DFT results

Calculations on millerite (NiS) with B3LYP yield a magnetic moment of 0.0 Bohr magnetons per atom. Calculations on kesterite Cu2ZnGeS4 (I-4) with r2SCAN+rVV10 yield an average volume per atom of 18 A^3/atom.